HSE06 ΔSCF on r2SCAN geometries run on reduced-density amorphous InGaZnO4 (ρ = 5.53 g cm⁻³), O atom (neighbours In at 2.07 Å (which has 4 O), Zn at 2.12 Å (4 O), In at 2.14 Å (5 O), In at 2.18 Å (5 O); 2.53 Å from the defect) at an O vacancy holding one H (charge +1; as H on metal; the missing O was bonded to 1 In, 1 Ga and 1 Zn; nearest metals Ga at 1.7 Å, Zn at 2.0 Å, In at 2.3 Å, Ga at 2.8 Å and Ga at 3.3 Å) (remark: not checked against measurements; a learned potential made the glass; includes a lasting rearrangement of the glass; without the cell's charged background, about 0.2 eV higher per unit of positive charge) finished: O 1s core-level shift (CLS) from the mean O binding energy in the pristine film = 0.51 eV
RPBE ΔSCF on r2SCAN+rVV10 geometries run on Mo(110) with one threefold-site O atom per two top-layer Mo atoms (2×1 periodicity), O atom (bonded to C) of intact adsorbed tricarbonyl(2,3-dimethylbutadiene)ruthenium, θ = 0.89 nm⁻² (remark: not checked against measurements; at best metastable, as a reacted form is lower) finished: O 1s core-level shift relative to O bonded to C in gas-phase Ru(dmbd)(CO)3, with the work function of the adsorbate-free surface added = -1.33 eV
r2SCAN ΔSCF run on a-In–Ga–Zn–O with cation ratio In:Ga:Zn = 10:1:1, O atom (of a hydroxyl; neighbours Zn at 2.13 Å (which has 5 O), In at 2.20 Å (6 O), In at 2.28 Å (5 O); H at 1.003 Å; 1.0 Å from the defect) at interstitial H (charge +1; as a hydroxyl; nearest metals Zn at 2.4 Å, In at 2.6 Å, Ga at 2.6 Å, In at 2.7 Å and In at 2.8 Å) (remark: a learned potential made the glass; without the cell's charged background, about 0.2 eV higher per unit of positive charge) finished: O 1s core-level shift (CLS) from the mean O binding energy in the pristine film = 1.59 eV
r2SCAN ΔSCF on r2SCAN+rVV10 geometries run on amorphous Al2O3 with 7.2 OH groups/nm², O atom (in CO2; bonded to C; accepting 2 H bonds from O) of reacted CO2 (turned into CHO3 (with OH from the slab, on Al)), θ = 0.90 nm⁻² (remark: not checked against measurements; one small patch, and a learned potential made the glass; the surface is metastable, as it has a lower form; other products may be lower) finished: O 1s binding energy shift relative to O bonded to C in gas-phase CO2 = -4.13 eV, initial-state O 1s chemical shift referenced to C-bonded O in the free CO2 molecule = -2.28 eV, final-state effect on the O 1s core-electron binding energy shift from O bonded to C in gaseous CO2 = -1.85 eV
HSE06 ΔSCF on r2SCAN+rVV10 geometries run on (101) surface of α-cristobalite SiO2 with a single-silanol density of 4.9 nm⁻², O atom (in Cl2H2MoNO; bonded to Mo) of the adsorbed product of the step O-MoOCl3* + NH3 → O-MoOCl2(NH2)* + HCl (earlier: MoOCl4 binds at O-H and loses Cl as HCl), θ = 0.61 nm⁻² (remark: not checked against measurements; the product may have lower forms) finished: O 1s binding energy shift relative to O bonded to Mo in gas-phase MoOCl4 = -1.04 eV
LAK ΔSCF on r2SCAN geometries run on Ga2O3 (amorphous), O atom (neighbours Ga at 1.85 Å (which has 4 O), Ga at 1.89 Å (4 O), Ga at 2.05 Å (5 O); 3.57 Å from the defect) at an O vacancy (charge 0; the missing O was bonded to 2 Ga; nearest metals Ga at 1.3 Å, Ga at 1.6 Å, Ga at 3.0 Å, Ga at 3.5 Å and Ga at 3.7 Å) (remark: not checked against measurements; a learned potential made the glass; includes a lasting rearrangement of the glass) finished: O 1s core-level shift (CLS) from the mean O binding energy in the pristine film = -0.23 eV
PBEsol ΔSCF on HSE06 geometries run on Al2O3 on As-terminated In0.5Ga0.5As(001), O atom (bonded to 4 Al at 1.81 to 2.01 Å; 5.8 Å into the amorphous Al2O3 from the interface) in a stack (remark: atoms' shifts narrowly missed their lab check; one small model of the interface; the alloy is an ordered stand-in) finished: O 1s binding energy shift relative to the average inside the amorphous Al2O3 = 0.60 eV, initial-state contribution to the O 1s core-level shift relative to the mean line inside the amorphous Al2O3 = 0.61 eV, final-state (relaxation) component of the O 1s chemical shift referenced to the mean peak position inside the amorphous Al2O3 = -0.01 eV
HSE06 ΔSCF on r2SCAN geometries run on zinc-blende SiGe [F-43m], interstitial H next to interstitial O, an ordered alloy, charge +1, atom: O with 1 H at 0.98 Å, 1 Si at 1.73 Å and 1 Ge at 1.94 Å, part of the defect (remark: such values missed their lab check; one k-point can split like atoms by about 0.3 eV) finished: O 1s XPS chemical shift vs. interstitial O (q = 0) = 3.07 eV
PBEsol ΔSCF on r2SCAN+rVV10 geometries run on amorphous HfO2 with 6.7 OH groups/nm², O atom (bonded to C, and to Hf of the surface) of intact adsorbed acetic acid, θ = 0.84 nm⁻² (remark: not checked against measurements; one small patch, and a learned potential made the glass) finished: O 1s binding energy shift relative to O bonded to C in gas-phase AcOH = -0.97 eV
r2SCAN ΔSCF on HSE06 geometries run on nitrided SiO2 on Si(001), O atom (bonded to 2 Si at 1.64 Å with an angle of 133°; 2.9 Å from the defect's centre; 0.2 Å into the amorphous SiO2 from the interface) at a regular Si-Si bond with added F (charge +1; 1.2 Å into the Si from the interface) in a stack (remark: atoms' shifts narrowly missed their lab check; one small model of the interface) finished: O 1s BE shift (reference: mean peak position inside the amorphous SiO2, defect absent) = 0.00 eV
HSE06 ΔSCF on r2SCAN geometries run on a-In–Ga–Zn–O with cation ratio In:Ga:Zn = 1:1:2, O atom (neighbours Zn at 1.95 Å (which has 4 O), Zn at 2.04 Å (4 O), In at 2.05 Å (5 O), In at 2.14 Å (6 O)), defect-free quenched configuration #1 (remark: not checked against measurements; a learned potential made the glass) finished: O 1s core-level shift (CLS) from the mean O binding energy in the pristine film = -0.31 eV
r2SCAN ΔSCF on r2SCAN+rVV10 geometries run on clean Ir(111) surface, O atom (bonded to C, and to Ir of the surface) of intact adsorbed EtCOOH, θ = 0.98 nm⁻² (remark: not checked against measurements) finished: core-level O 1s binding-energy shift (relative to O bonded to C in gaseous EtCOOH, after adding the adsorbate-free surface's work function) = -0.36 eV, initial-state part of the O 1s shift (relative to O bonded to C in gaseous EtCOOH, after adding the adsorbate-free surface's work function) = 2.70 eV, final-state (screening) part of the O 1s shift (relative to O bonded to C in gaseous EtCOOH, after adding the adsorbate-free surface's work function) = -3.06 eV
r2SCAN ΔSCF run on amorphous In-Zn oxide (In:Zn = 1:5), O atom (of a hydroxyl; neighbours Zn at 2.00 Å (which has 3 O), Zn at 2.01 Å (4 O), Zn at 2.02 Å (4 O); H at 1.021 Å; 1.02 Å from the defect) at interstitial H (charge -1; as a hydroxyl; nearest metals Zn at 2.4 Å, Zn at 2.5 Å, Zn at 2.5 Å, Zn at 2.6 Å and Zn at 2.7 Å) (remark: a learned potential made the glass; metals trap two of the electrons, and in HSE06 such forms are almost never as stable as charge +1; includes a lasting rearrangement of the glass; without the cell's charged background, about 0.2 eV higher per unit of positive charge) finished: O 1s core-level shift (CLS) from the mean O binding energy in the pristine film = 0.91 eV
r2SCAN ΔSCF run on monoclinic ZrO2 [P21/c], Ir_Zr center, charge -1, atom: O with 1 Ir at 2.02 Å and 2 Zr at 2.04 to 2.09 Å, 2.0 Å from the defect (remark: such values missed their lab check) finished: O 1s core-level shift relative to the same site in the perfect crystal = 0.18 eV, O 1s BE shift referenced to the mean over O sites in the pristine host = -0.05 eV, initial-state term of ΔE_B(O 1s) (defective minus perfect crystal, same site) = 0.34 eV, core-hole screening component of the oxygen 1s XPS chemical shift vs. the same crystallographic site in the defect-free crystal = -0.16 eV
LAK ΔSCF on r2SCAN geometries run on amorphous gallium-zinc oxide (5:1 Ga:Zn), O atom (of a hydroxyl; neighbours Ga at 1.82 Å (which has 4 O), Ga at 1.97 Å (6 O); H at 0.979 Å; 0.98 Å from the defect) at interstitial H (charge +1; as a hydroxyl; nearest metals Ga at 2.3 Å, Ga at 2.4 Å, Ga at 2.5 Å, Ga at 2.5 Å and Ga at 3.1 Å) (remark: a learned potential made the glass; without the cell's charged background, about 0.2 eV higher per unit of positive charge) finished: O 1s core-level shift (CLS) from the mean O binding energy in the pristine film = 1.30 eV
PBEsol ΔSCF on HSE06 geometries run on o-phase Hf0.5Zr0.5O2(100) on an amorphous SiO2 layer, O atom (bonded to 2 Zr at 2.04 to 2.08 Å and 1 Hf at 2.15 Å; 1.9 Å into the orthorhombic Hf0.5Zr0.5O2 from the interface) in a stack (remark: atoms' shifts narrowly missed their lab check; one small model of the interface; the alloy is an ordered stand-in) finished: O 1s photoelectron peak shift in binding energy, zeroed at the mean line within the orthorhombic Hf0.5Zr0.5O2 film = -0.17 eV, initial-state part of the O 1s shift (relative to the mean line inside the orthorhombic Hf0.5Zr0.5O2) = -0.21 eV, final-state (screening) part of the O 1s shift (relative to the mean line inside the orthorhombic Hf0.5Zr0.5O2) = 0.04 eV